Computed values

r2SCAN+rVV10 predicts that the interface between Ir(001) and orthorhombic perovskite-structured LaInO₃(010) has a spacing of 1.87 Å.
r2SCAN+rVV10 gives MgBr₂(0001) [P3̄m1] grown on LaSeF(0001) [P6₃/mmc] a work of separation of 0.146 J/m², a shortest distance across of 2.88 Å and an interface dipole of -0.0751 eV.